Simulation summary

At the r²SCAN level, the spiroffite-type Co2Te3O8(111) surface (remark: on (111), next to Co) shows an energy of side-by-side NH3 dissociation products with the DFT functional chosen for the trial of 1.51 eV.